We ran r²SCAN on hafnium metal (space group P6$_{3}$/mmc) (in shear on (0001) along [2-1-10], other stresses relaxed) and found that its shortest Hf–Hf bond length at peak stress among bonds present in the unstrained crystal is 2.97 Å and its longest Hf–Hf bond length at peak stress (bonds as defined in the unstrained crystal) is 3.41 Å.